ZnHgI4 (P-4m2) ((001) in-plane biaxial strain of +2.4%) was studied in PET-OMat-S+D3(BJ) (machine-learned potential), where its lowest optical phonon at the zone centre (negative if imaginary) equals 16.64 cm⁻¹.

Within GFN1-xTB (tight binding), 4H-Ge (P63/mmc) (+1.5% biaxial strain in the (0001) plane) is found to have a lowest optical phonon at the zone centre (negative if imaginary) of 41.36 cm⁻¹.

hcp Os was studied in PBEsol, where its lowest optical phonon at the zone centre (negative if imaginary) equals 166.2 cm⁻¹.

Within LDA, CoO (P4_2/mmc) is found to have a lowest optical phonon at the zone centre (negative if imaginary) of 194.3 cm⁻¹.